With MACE-MPA-0 (machine-learned potential), we obtain for ScAl4N5 in Immm a K_0 of 219 GPa.